Calculated properties

ScAgBa2O4 [P4/mmm] / HSE06 / net magnetic moment μ 0.00 μB per atom
Ba2MgIrO6 [Fm-3m] / a learned potential, at 300 K with vibrations, on a structure that the potential relaxed and DFT didn't / V(300 K) from an ML potential including phonons 13.15 Å³ per atom
ZrTeSe [P2_1/m], temperature: 300 / Boltzmann equation in r²SCAN+rVV10 (remark: relaxed again to a c axis 8% shorter than its try's) / r2SCAN Boltzmann-equation mean phonon linewidth relative to frequency at room temperature 1.76 % / ratio of coherence conductivity κ_c to total lattice thermal conductivity κ_L at room temperature (BTE with the r2SCAN functional) 1.36 %
NbHfAs(210) surface [Pnma] / r2SCAN / E_vac − E_F 3.96 eV
Hf6C5O [C2/m] / r2SCAN / computed E_gap 0.00 eV
AlNi3Li2O6 [C2] / r²SCAN+U (remark: without scattering by spins) / a-axis lattice thermal conductivity κ_lat at room temperature (r2SCAN+U, phonon BTE) 11.27 W m⁻¹ K⁻¹ / r2SCAN+U phonon thermal conductivity in the b direction at room temperature from the Boltzmann transport equation 11.09 W m⁻¹ K⁻¹ / lattice thermal conductivity along the c axis at room temperature (BTE, r2SCAN+U) 9.52 W m⁻¹ K⁻¹ / largest principal value of the r2SCAN+U BTE lattice thermal conductivity tensor at room temperature 11.27 W m⁻¹ K⁻¹ / average κ_L at room temperature without isotope scattering (r2SCAN+U, phonon BTE) 10.69 W m⁻¹ K⁻¹
FeTa8(100) surface [I4/mmm] / r2SCAN / E_vac − E_F 3.90 eV
Mo3W2Nb4(10-13) surface [P-3m1] / r2SCAN / surface energy 3.29 J/m²
Mg2CdO3 [P-3m1] / strained cells' levels (r²SCAN, without spin-orbit coupling) / electron DP constant 4.0 eV
SrPt6As2 [Pa-3] / PBEsol / V/N 18.0 Å³ per atom
Rb2NaCrF6 [Fm-3m] / r²SCAN+U / B_0 49 GPa
Al3NiNb2 [R-3m] / r²SCAN+rVV10 / crystal density 6.11 g cm⁻³ / cohesive energy of the solid 5.50 eV per atom / density of states at the Fermi energy 0.542 per eV per atom
A-site-ordered perovskite Cr4Cu3LaO12 / r2SCAN / E_form -2.02 eV per atom
FeTaGe [Pnma] / r2SCAN / V/N 14.5 Å³ per atom
SrRh2P2 [I4/mmm] / r2SCAN / E_form -1.05 eV per atom
1T'-TaTe2(20-1) surface [C2/m] / r²SCAN+D4 / surface energy 0.17 J/m²